Simulation summary

1. tetragonal tin mercury sulfide (SnHg3S4) (I-42m, no. 121): GGA-PBEsol E_form -0.18 eV atom⁻¹
2. Ag2Cu4Al (R3m): rVV10 (remark: doubtful: it includes the strain energy of another functional's geometry) E_form 0.08 eV atom⁻¹